Calculated properties

amorphous Al2O3 on amorphous InGaZnO4, Zn atom (bonded to 3 O at 1.83 to 2.08 Å and 1 N at 2.02 Å; bonded to the added N; 0.2 Å into the amorphous InGaZnO4 from the interface) at N on O's site with added H (charge 0; 0.7 Å into the amorphous InGaZnO4 from the interface) in a stack; HSE (remark: one small model of the interface; includes a wider rearrangement of the stack); zinc partial atomic charge (IAO scheme, ground state) 1.53 e